Computed values

Task: estimate the PBEsol on rescaled r²SCAN geometries result for the bound vacancy–iodine pair in Mo (space group Im-3m) (equilibrium vacancies, 1 bar HI + 1 bar H2, compound formation excluded) (remark: not checked against measurements).
Answer: log₁₀ solubility of I (I/host atomic ratio) at 100 °C -44.2, log₁₀ solubility of I (I/host atomic ratio) at 400 °C -26.9 and log₁₀ solubility of I (I/host atomic ratio) at 800 °C -18.8